| Crystal | Symmetry | Case | experiment | Method | Remark | Result |
|---|---|---|---|---|---|---|
| ordered Ga0.25Al0.75As | Amm2 | -1.2% (100) biaxial strain | - | PET-MAD-S 1.6 (machine-learned potential) | without LO-TO splitting | highest optical phonon frequency at Γ 385 cm⁻¹ |
| 6H-silicon carbide | - | (11-20) biaxial strain, ε∥ = +2.4%, ε⊥ = 0 | unstrained SiC (6H, P63mc): electron mass = 0.61 m_e | GFN1-xTB (tight binding) | - | me* 0.60 mₑ |
| silica | I4/mcm | - | SiO2 (amorphous): electron mass = 0.5 m_e (film, tunnelling effective mass, thermally grown thin oxide, Fowler-Nordheim tunnelling) | PBE+D3(BJ) | - | me* 0.47 mₑ |
| Ni5Sc | P6/mmm | - | - | r²SCAN | - | total magnetic moment per atom 0.3 μB per atom |
| LuO8ScTa2 | Cm | - | - | r²SCAN | - | calculated E_gap 4.2 eV |
| rutile-type cobalt(II) fluoride | - | - | - | HSEsol | doubtful: the step to a band edge, which was taken from another method's bands, may not hold here | calculated E_gap 4.7 eV |
| Co12TaTiW2 | Amm2 | (001) biaxial strain, ε∥ = +1.5%, ε⊥ = 0 | - | PET-OMat-S (machine-learned potential) | - | energy relative to the unstrained structure 8.657 meV atom⁻¹; average in-plane stress (σxx + σyy)/2 (tensile > 0) 7.596 GPa |
| Nb7Pt6 | R-3m | - | - | SevenNet-0 (machine-learned potential) | - | atomic volume 17 A^3/atom |